Calculated properties

Formula  Space group  Case  Theory  Result
PtAl2  Fm-3m  isolated 3.15 nm thick (100) slab, 21-atomic-layer slab, Al termination on both surfaces, 300 K, current ∥ [011], atomic-sphere projection  r2SCAN  share of the ballistic conductance (layer 1 from the top, Al) 2.8 %; share of the ballistic conductance (layer 2 from the top, Pt) 6.0 %; share of the ballistic conductance (layer 3 from the top, Al) 2.5 %; share of the ballistic conductance (layer 4 from the top, Pt) 6.8 %; share of the ballistic conductance (layer 5 from the top, Al) 2.8 %; share of the ballistic conductance (layer 6 from the top, Pt) 7.3 %
NbAs  I41md  isolated 2.95 nm thick (001) slab, 20-atomic-layer film with inequivalent surfaces, ordered F overlayer (8.3 atoms nm⁻²) on the Nb-terminated top side, at 300 K, current parallel to the less conductive in-plane <100> axis, atomic-sphere projection  r2SCAN  share of the ballistic conductance (layer 18 from the top, As) 2.1 %; share of the ballistic conductance (layer 19 from the top, Nb) 12.6 %; share of the ballistic conductance (layer 20 from the top, As) 11.4 %